First-principles data

gaseous TaF5(thf)⁺, doublet, in loosely held pieces, cation of: pentafluoro(tetrahydrofuran)tantalum | ωB97X-D3(BJ) | shortest tantalum–fluorine distance: 1.838 angstrom | R_Ta–O: 4.363 angstrom
gaseous TaF5(NHMe2) | PBE0-D3(BJ) | shortest Ta-F distance, centre to ligand: 1.854 angstrom | longest Ta–F distance from central atom to ligand: 1.887 angstrom | r(Ta-N) between the central atom and the ligand: 2.325 angstrom | intrinsic atomic orbital (IAO) charge of the central Ta atom: 2.19 e | net atomic charge of the central tantalum atom by Bader partitioning: 3.25 e
gaseous TaF4(OSiMe3)⁺, doublet, rearranged, cation of: tetrafluoro(trimethylsiloxo)tantalum | ωB97X-D3(BJ) | shortest tantalum–fluorine distance: 1.832 angstrom | R_Ta–O: 1.852 angstrom
gaseous TaF5, name: tantalum pentafluoride | ωB97X-D3(BJ) | minimum Ta–F distance between central atom and ligand: 1.850 angstrom | longest Ta(center)–F(ligand) distance: 1.879 angstrom | F-Ta-F bond angle (min.): 90 degrees | widest angle at tantalum between two Ta–F bonds: 180 degrees